crystal & space group & system & theory & remark & result \\
\hline
amorphous Ga-Zn-O with Ga:Zn = 5:1 & - & O atom (bonded to 2 Ga and 1 Zn; 2.76 Å from the defect) at an O vacancy holding two H (charge 0; as two H on metals; the missing O was bonded to 3 Ga; nearest metals Ga at 1.7 Å, Ga at 1.9 Å, Ga at 2.0 Å, Ga at 3.2 Å and Zn at 3.2 Å) & DFT (r2SCAN) & such values missed their lab check; a learned potential made the glass; includes a lasting rearrangement of the glass & electric quadrupole coupling constant C_Q of the O-17 nucleus 5.52 MHz; asymmetry parameter η of the electric field gradient tensor 0.79 \\
hafnia & Pca21 & Al(Hf)–N(O) pair, charge -1, spin 1/2, on the O site with 3 Hf at a mean 2.10 Å, about C1 symmetry, nucleus: O with 1 Al at 1.99 Å and 2 Hf at 2.01 to 2.12 Å, 2.63 Å from the atom with the most spin & r2SCAN on HSE06 geometries & the electron may be partly the host's own; the sign means little, as η is near 1 & ¹⁷O NQCC 1.49 MHz \\
zinc(II) oxide & - & Br(O) center, [defect] = 1×10²⁰ cm⁻³, q = +1, ignoring scattering from mobile carriers & HSE06 (partly with r2SCAN force constants) + T-matrix and Boltzmann transport & the same calculation in r2SCAN missed its lab check on dopants that give free carriers; the defect's scattering is probably a little low; the longest shear waves are probably too slow & ⟨τph-def⁻¹⟩ at 0.5 THz (IFC perturbation only) 0.0083 ns⁻¹; ⟨τph-def⁻¹⟩ at 1 THz (IFC perturbation only) 0.18 ns⁻¹ \\
magnesia & - & Ti(Mg)–H(i) pair, charge -1, spin 1, about C3v symmetry, nucleus: Ti with 1 H at 1.69 Å and 6 O at 2.23 to 2.25 Å, part of the defect and with the most spin & hybrid DFT (HSE06) & transition-metal guests' couplings missed their lab check; much of the isotropic part may be the PAW potential's error; the orbital term is left out, and may be large & isotropic HFCC of titanium-47 39.7 MHz \\
Ge(100)-(2×1), with one SH and one H on each dimer, and every SH on the same side of the row & - & etch step (*Ge)2(*GeH)Ge(SH) + HF(g) + H2O(g) → (*Ge)(*GeH)GeF(SH) + *GeH + H2O(g) (HF breaking the Ge-Ge back bond, with H2O as the proton's relay), at a site where one Ge atom starts bonded to S at 2.26, Ge at 2.45, Ge at 2.46, Ge at 2.50 Å, 1.28 nm² cell & ωB97M-V//r2SCAN+rVV10 & r2SCAN+rVV10 missed its lab check on barriers & barrier height measured from the adsorbed state 2.33 eV; energy of the transition state relative to the isolated reactants 1.32 eV; backward barrier from the adsorbed product state 1.38 eV \\
4H-SiC & P63mc & Hg on Si's site, 4H polytype, charge -2, on the Si site with 4 C at 1.89 to 1.90 Å, atom: C with 3 Si at 1.80 to 1.81 Å and 1 Hg at 2.18 Å, 2.2 Å from the defect & DFT (r2SCAN) & - & ground-state Bader charge of C -2.47 e; change in C Bader charge relative to the perfect crystal 0.26 e \\
atomic I adsorbed on Ru(0001) precovered with 9.8 CO per nm² & - & 1.02 nm² cell & optB88-vdW//rev-vdW-DF2 & the same calculation in rev-vdW-DF2 missed its lab check on clean surfaces & energy of adsorption (negative = exothermic) -2.86 eV; adsorption energy penalty vs. the clean surface (positive = weaker binding) 0.75 eV \\
amorphous In-Ga-O with In:Ga = 1:2 & - & O atom (bonded to 3 Ga; 2.35 Å from the defect) at an O vacancy (charge 0; the missing O was bonded to 2 Ga; nearest metals Ga at 1.6 Å, Ga at 1.7 Å, Ga at 2.6 Å, In at 3.3 Å and In at 3.5 Å) & DFT (r2SCAN) & such values missed their lab check; a learned potential made the glass & electric quadrupole coupling constant C_Q of the O-17 nucleus 4.21 MHz; asymmetry parameter η of the electric field gradient tensor 0.57 \\
amorphous In-Zn oxide (In:Zn = 2:1) & - & H atom (neighbours Zn at 1.74 Å (which has 4 O), In at 2.15 Å (4 O), In at 2.21 Å (4 O); nearest O at 2.53 and 2.56 Å) at an O vacancy holding one H (charge +1; as H on metal; the missing O was bonded to 4 In and 1 Zn; nearest metals Zn at 2.1 Å, In at 2.3 Å, In at 2.3 Å, In at 2.5 Å and In at 2.7 Å) & LAK on r2SCAN geometries & such values missed their lab check, which had only other elements; a learned potential made the glass & NQCC C_Q for ²H 0.022 MHz; asymmetry parameter η of the electric field gradient tensor 0.69 \\
amorphous oxide with a metal composition of In:Ga:Zn = 1:4:1 & - & O atom (of a hydroxyl; neighbours Ga at 1.94 Å (which has 5 O), Ga at 1.95 Å (5 O); H at 0.969 Å; 0.97 Å from the defect) at interstitial H (charge +1; as a hydroxyl; nearest metals Ga at 2.5 Å, Ga at 2.6 Å, Ga at 2.6 Å, Ga at 3.1 Å and Ga at 3.2 Å) & HSE06 on r2SCAN geometries & such values missed their lab check; a learned potential made the glass & electric quadrupole coupling constant C_Q of the O-17 nucleus -6.32 MHz; asymmetry parameter η of the electric field gradient tensor 0.69 \\
amorphous In-Ga-O with In:Ga = 1:5 & - & In atom (bonded to 5 O; to 6 O without the defect; 3.52 Å from the defect) at an O vacancy holding one H (charge -1; as H on metal; the missing O was bonded to 3 Ga; nearest metals Ga at 2.0 Å, Ga at 2.2 Å, Ga at 2.2 Å, Ga at 3.4 Å and In at 3.5 Å) & DFT (r2SCAN) & not checked against measurements; a learned potential made the glass; it may ionize in a larger cell; metals trap two of the electrons, and in HSE06 such forms are almost never as stable as charge +1; without the cell's charged background, about 0.2 eV higher per unit of positive charge; with the core hole its sign may differ & initial-state In 1s core-level shift (CLS) from the mean In binding energy in the defect-free film -0.07 eV; initial-state ΔBE(In 1s) vs. the same atom without the defect -0.13 eV \\
C-type yttria & - & Bi(Y) center, yttrium site having 6 oxygen neighbours, mean distance 2.28 Å, excess of spin-up over spin-down worth 0 μB at charge +2 and 1 μB at charge +1 & hybrid DFT (HSE06) & one charge is never the lowest (negative U); the host also self-traps holes; such energies were too low in their lab check & vertical optical emission energy, defect to valence band, charge +1 before capture 0.66 eV; vertical photoionisation energy for hole release from charge state +2 3.33 eV \\